Computed values

binary-encounter-Bethe (BEB) theory on Hartree-Fock orbitals with an ωB97M-V threshold predicts that gaseous RhCp(C2Me2) (name: (2-butyne)(cyclopentadienyl)rhodium) (remark: not checked against measurements; Hartree-Fock's electronic state may differ from DFT's) has a total EI cross section (50 eV) of 24.4 Å², a total EI cross section (70 eV) of 25.8 Å², a total EI cross section (100 eV) of 25.2 Å², a total EI cross section (200 eV) of 20.2 Å², a total EI cross section (500 eV) of 11.9 Å² and a total EI cross section (1000 eV) of 7.25 Å².
r²SCAN+rVV10 predicts that tetragonal P42/nmc ZrO2 with Si substituting 6.25% of the cations (film constrained in plane to the (001) net of the polar phase, biaxially strained by -2%, own lowest-energy orientation, alloy modeled by one Zr30Si2O64 SQS) has an average Bader charge of Si of 3.31 e, an average Bader charge of Zr of 2.69 e and an average Bader charge of O of -1.37 e.
ωB97M-V/C-PCM//B3LYP-D4 gives the HF-aided aqueous reaction of water with the SiO2 model cluster Si(OSiH3)2(OH)-OSiH3 that breaks the Si–O bond (extra explicit waters: 3, etchant: 1 M, mechanism: associative, path: alternative to the lowest found) (remark: this method missed its lab check) a Gibbs free energy of activation ΔG‡ at 25 °C for the greatest climb from the reactants or any previously reached minimum of 99.4 kJ mol⁻¹.
transition-state theory on optB88-vdW//r²SCAN+rVV10 predicts that MoO2Cl2 adsorbed on a full inhibitor layer of butanethiol (bound by BuSH → C4H9S* + H*; 0.8 per nm²) on bare amorphous HfO2 (1.19 nm² cell) (remark: not checked against measurements; one patch of a glass that a learned potential made; with estimated vibrations) has an Arrhenius E_a for molecular desorption at 400 °C of 2.20 eV, a common logarithm of k_des in s⁻¹ for the molecularly adsorbed species leaving intact at 250 °C of -2.6, a common logarithm of k_des in s⁻¹ for the molecularly adsorbed species leaving intact at 400 °C of 2.2 and a common logarithm of k_des in s⁻¹ for the molecularly adsorbed species leaving intact at 550 °C of 5.1.
r²SCAN+SOC + Boltzmann transport with a constant relaxation time gives Sr2Cu6P5 [I4/mmm] (r2SCAN structure) (remark: the same calculation in r2SCAN missed its lab check on Hall coefficients for a constant mean free path) an ordinary Hall effect (OHE) coefficient in a weak a-axis magnetic field at 295 K (negative for electrons) of 9.53 ×10⁻¹⁰ m³/C, a low-field ordinary R_H (295 K, H ∥ c) of 1.96 ×10⁻¹⁰ m³/C and an ordinary Hall coefficient R_0 in the weak-field limit at 295 K, averaged over directions (negative for electron-like carriers) of 7.00 ×10⁻¹⁰ m³/C.
rev-vdW-DF2 predicts that the reaction Al(hfac)I2* → Al(hfac)I* + I* on Al-terminated θ-CuAl2(001) (hfac: hexafluoroacetylacetonate) (remark: an earlier saddle may be higher) has a length of the breaking Al-I bond in the transition state of 4.37 Å, a magnitude of the imaginary frequency at the transition state in the rigid-slab approximation of 11 cm⁻¹ and a ZPE difference between transition state and initial state of 0.00 eV.
ωB97X-D3(BJ) predicts that gaseous IrCp(CO)(PF3)⁺ (doublet, cation of: carbonyl(cyclopentadienyl)(trifluorophosphine)iridium) has a Hirshfeld charge of the iridium atom of 0.15 e, a charge on the Cp moiety from Hirshfeld population analysis of 0.45 e, a Hirshfeld charge of the carbonyl ligand of 0.14 e, a PF3 ligand charge (Hirshfeld) of 0.26 e, an integrated spin density on the Ir atom (Hirshfeld partitioning) of 0.57 and a total Hirshfeld spin population of the C5H5 fragment of 0.27.
RPBE//rev-vdW-DF2 predicts that the reaction Ru(EtCp)* + O* → Ru* + cyclo[C(CH2CH3)(O)CHCHCHCH]* on Ru(0001) (remark: this method puts whole depositions too far uphill) has a reaction energy with each species adsorbed separately of 2.01 eV.
LDA gives rutile TiO2 with 1 Ti replaced by Be and 2 interstitial hydrogen in a supercell of 8 formula units (stress-free P1 phase, most stable arrangement tested, ideal rutile frame with a ≤ b, single-domain state at fixed strain and 0 K) (remark: the same calculation in r2SCAN+rVV10 missed its lab check; the rutile cell is partly reconstructed; the cell is polar, so this may be a frozen ferroelectric's response; undoped rutile TiO2 comes out much too soft) an ε_r along b between E = −1 and +1 MV/cm of 65.6, an induced polarisation along the b axis at 1 MV/cm, in the stiffer sense of 5.54 μC/cm2, a stored energy density at 1 MV/cm along the b axis for the stiffer field polarity of 2.74 J/cm³, a change in polarization on applying 1 MV/cm along the softer of the ±b directions of 5.90 μC/cm2 and a charged energy density for a b-axis field of 1 MV/cm with the dielectrically softer polarity of 2.99 J/cm³.
BEEF-vdW on rescaled rev-vdW-DF2 geometries gives B in place of one Si atom 0.4 Å below the Sc-terminated ScSi(010) surface (axes c < a < b) (remark: the same calculation in rev-vdW-DF2 missed its lab check on pure metals; run without spin, though it may be magnetic; reference state: run without spin, though it may be magnetic) an impurity segregation energy, E(this site) − E(same site type 5.4 Å deep) of -0.06 eV.
RPBE on r²SCAN+rVV10 geometries gives one Mo atom on free-standing monolayer 1T-ZrS2 with two S vacancies, one in each face and as close as they can be (remark: the same calculation in r2SCAN+rVV10 missed its lab check; includes a lasting relaxation of the sheet; the empty opening is metastable) an E_b at the lowest-energy site, relative to the free atom (positive = bound) of 3.68 eV and a most favorable site energy, adatom on the perfect sheet as reference of -0.05 eV.
transition-state theory on rev-vdW-DF2//r²SCAN+rVV10 predicts that SiH2I2 adsorbed on a full inhibitor layer of aniline (bound by aniline → C6H6N* + ½ H2; 2.0 per nm²) on W (110), bare (1.48 nm² surface unit cell, gas-phase pressure of 10 Pa) (remark: not checked against measurements; with estimated vibrations) has a log₁₀ of the equilibrium fractional surface coverage of the undissociated molecule at 400 °C, reactions excluded of 0.0.
HSE06 (relaxed in HSE06) predicts that N_O in a-InGaZnO4 (cooling rate 3 K/ps) (O site, original bond lengths 1.98 Å (Zn) and 2.15, 2.17, 2.19 Å (In)) (remark: a learned potential made the glass; not checked against measurements, and a related check on crystals missed; one site in one model) has a (+1/0) CTL below the CBM of 1.00 eV, a (0/−1) CTL below the CBM of 1.00 eV, a (+1/−1) CTL above the VBM of 1.70 eV, a (+1/0) CTL above the VBM of 1.70 eV and a (0/−1) CTL above the VBM of 1.70 eV.
PBE0-D3(BJ) predicts that the gas-phase reaction NI → N + I (remark: not checked against measurements) has a bond dissociation energy at 298 K (as an enthalpy) of 179.1 kJ mol⁻¹ and a ΔS_rxn at 298 K and 1 bar of 91 J/(mol K).
ωB97M-V//ωB97X-D3(BJ) gives the gas-phase dissociative ionization e⁻ + WHCl3 → WHCl2⁺ + Cl + 2 e⁻ (remark: not checked against measurements) a 0 K thermochemical threshold energy of 12.44 eV.
PBE0-D3(BJ)//ωB97X-D3(BJ) predicts that gaseous Rh(SiH2Cl)Cl2 has an energy of the singlet state with respect to the triplet state of 12.4 kJ mol⁻¹.